Computed values

* orthorhombic Fe$_{2}$CoB$_{2}$ (Cmmm): r2SCAN meta-GGA formation energy -0.18 eV/atom
* monoclinic Mg$_{2}$HgSe$_{3}$ (Cc): r2SCAN+rVV10 formation energy -1.04 eV/atom
* orthorhombic Lu$_{2}$ZrO$_{5}$ (Cmcm): HSEsol formation energy -3.72 eV/atom
* orthorhombic TiFe$_{14}$Al (Cmmm): r2SCAN meta-GGA formation energy -0.08 eV/atom
* CuCdAlTe3 (Cm): r2SCAN meta-GGA formation energy -0.46 eV/atom
* monoclinic Hf$_{2}$Cr$_{2}$C$_{3}$ (C2/m): r2SCAN meta-GGA formation energy -0.57 eV/atom
* Ge4SbSe5 (Immm): r2SCAN+rVV10 formation energy -0.10 eV/atom
* defect chalcopyrite zinc indium selenide: r2SCAN+rVV10 formation energy -0.74 eV/atom
* rhombohedral Zr$_{3}$ON (R$\bar{3}$): r2SCAN meta-GGA formation energy -1.95 eV/atom
* Ca3Au2Bi2 (Cmmm): r2SCAN+rVV10 formation energy -0.86 eV/atom
* triclinic Ba$_{7}$Sr$_{8}$Mg(O$_{2}$)$_{16}$ (P1): r2SCAN0 formation energy -2.00 eV/atom
* cubic ScIrSb (F$\bar{4}$3m): r2SCAN meta-GGA formation energy -0.97 eV/atom
* pyrochlore cadmium pyroniobate: r2SCAN+rVV10 formation energy -2.40 eV/atom
* ScNiGa (C2/m): r2SCAN meta-GGA formation energy -0.63 eV/atom
* monoclinic Th$_{4}$Ge$_{3}$N$_{2}$ (C2/m): r2SCAN meta-GGA formation energy -1.24 eV/atom
* orthorhombic Sc$_{11}$Pt$_{4}$Al$_{9}$ (Cmmm): r2SCAN meta-GGA formation energy -0.83 eV/atom